According to optB86b-vdW, the Va_{Si}[0] defect in ThCr2Si2-type SrCo2Si2 (simulation box of 25 atoms) has a N(E) within ~0.4 eV of EF of 0.592 states/eV per atom.

At the LDA level, CV2 (space group P-3m1) shows a N(E) within ~0.4 eV of EF of 0.659 states/eV per atom.

According to HISS, Mo substituting for W in WRh3 (space group P63/mmc) (1 in 6) has a N(E) within ~0.4 eV of EF of 0.500 states/eV per atom.

According to PBEsol, the Va_{Ga}[0] defect (site 3 of 3) in MgLa2Au3Ga4 (space group P-4m2) (simulation box of 30 atoms) has a N(E) within ~0.4 eV of EF of 0.536 states/eV per atom.

At the GFN1-xTB (tight binding) level, the Va_{Si}[0] defect (site 4 of 5) in SnSi5CGe5 (space group Cm) (simulation box of 36 atoms) shows a N(E) within ~0.4 eV of EF of 0.311 states/eV per atom.

At the PBEsol level, the Va_{Zn}[0] defect in Mg6ZnAl (space group P-6m2) (simulation box of 48 atoms) shows a N(E) within ~0.4 eV of EF of 0.380 states/eV per atom.

At the rVV10 level, MgCuP (space group P6_3/mmc) shows a N(E) within ~0.4 eV of EF of 0.124 states/eV per atom.

At the PBEsol level, TiNb3Mo2Al4 (space group P1) shows a N(E) within ~0.4 eV of EF of 0.709 states/eV per atom and a ΔE_mix vs. C2/m Ti2MoAl2 and C2/m Nb2MoAl2 of 1.184 meV per atom.

According to HSE06, Ca substituting for Pd in L12 FePd3 (space group Pm-3m) (1 in 24) has a N(E) within ~0.4 eV of EF of 0.351 states/eV per atom, a near-EF spin polarization of -25.51 % and a maximum local spin moment of 3.865 Bohr magnetons.

According to HISS, A15 V3Sn (space group Pm-3n) has a N(E) within ~0.4 eV of EF of 0.725 states/eV per atom.

According to HSE12, a neutral Hf vacancy (site 3 of 4) in Hf4S3Se3Te2 (space group P3m1) (36-atom cell) has a N(E) within ~0.4 eV of EF of 0.064 states/eV per atom.

According to PBEsol, the Va_{Zn}[0] defect in PdCuZnAl (space group P4mm) (simulation box of 32 atoms) has a N(E) within ~0.4 eV of EF of 0.294 states/eV per atom.

According to PBEsol, Ge substituting for Ga (5-fold site) in SrPtCuGa2 (space group Cmme) (1 in 12) has a N(E) within ~0.4 eV of EF of 0.468 states/eV per atom.

At the LDA level, a neutral Ag vacancy (site 2 of 5) in Ag5Al7 (space group Pm) (24-atom cell) shows a N(E) within ~0.4 eV of EF of 0.332 states/eV per atom.

At the r²SCAN+D4 level, the In_{Ga} defect (site 1 of 3) in Mg2CuGa8 (space group Cmmm) (1 out of 24) shows a N(E) within ~0.4 eV of EF of 0.340 states/eV per atom.

According to r²SCAN, TiV5Cr2 (space group I4/mmm) has a N(E) within ~0.4 eV of EF of 1.429 states/eV per atom.